Zn4Se3Te (Amm2) by r²SCAN+D3(BJ) => bulk modulus B_0 64 GPa
Sn₄GeSi₄C₃ (Cm) by MACE-MPA-0 (machine-learned potential) (remark: doubtful: it relaxed to a cell whose proportions differ from the given one's by over 8%) => bulk modulus B_0 75 GPa
Na₂LiAlF₆ (Fm3̄m) by SevenNet-0 (machine-learned potential) => bulk modulus B_0 54 GPa
TiNbSiGe (Cm) by PET-OMat-S (machine-learned potential) => bulk modulus B_0 128 GPa
InAu₂Bi (P6̄m2) by PET-OMAD-S (machine-learned potential) => bulk modulus B_0 83 GPa
Fe₂Co₂PtNi (P4/mmm) by PBE => bulk modulus B_0 197 GPa
TiNiSi₂ (Pmmn) by PET-OMat-S (machine-learned potential) => bulk modulus B_0 139 GPa
NbV₂MoO₆ (R3) by PET-OMat-S (machine-learned potential) (remark: doubtful: it relaxed to a cell whose proportions differ from the given one's by over 8%) => bulk modulus B_0 156 GPa
TeSe3 (Im-3m) by PBEsol => bulk modulus B_0 75 GPa
InGa2Al3P6 (Cm) by PBEsol => bulk modulus B_0 82 GPa
FeCu₃ (P4/mmm) by SevenNet-l3i5 (machine-learned potential) => bulk modulus B_0 186 GPa
NiCu₄ (C2/m) by MACE-MPA-0 (machine-learned potential) => bulk modulus B_0 141 GPa
ordered Zn₀.₂₅Cd₀.₂₅Hg₀.₅S₀.₇₅Se₀.₂₅ (Pmm2) by r2SCAN => bulk modulus B_0 60 GPa
Cd₃SSeTe (Cm) by PBEsol => bulk modulus B_0 51 GPa
GeSSe (P3m1) by PBE+D3(BJ) => bulk modulus B_0 41 GPa
ordered Mg₀.₄Zn₀.₆O (Cm) by MACE-MPA-0 (machine-learned potential) => bulk modulus B_0 124 GPa
ordered HgS₀.₅Se₀.₅ (P3m1) by SevenNet-l3i5 (machine-learned potential) => bulk modulus B_0 45 GPa
In3TeSeS (P3m1) by PET-OMat-S (machine-learned potential) => bulk modulus B_0 41 GPa
Hf₂Zr₂AuCu (C2/m) by PET-MAD-S 1.6 (machine-learned potential) => bulk modulus B_0 106 GPa
Sn₃PbSe₂S₂ (P4/mmm) by PBEsol => bulk modulus B_0 59 GPa
ZrIrNi₂Si₄ (Pm) by PET-OMat-S (machine-learned potential) => bulk modulus B_0 152 GPa
ZrTi3Li4 (I4mm) by PET-OMat-S (machine-learned potential) => bulk modulus B_0 30 GPa
ordered Si₀.₅Ge₀.₅S₂O₆ (P1̄) by SevenNet-l3i5 (machine-learned potential) => bulk modulus B_0 36 GPa
Al6Ga2P7N (Cm) by PET-MAD-S 1.6+D3(BJ) (machine-learned potential) => bulk modulus B_0 92 GPa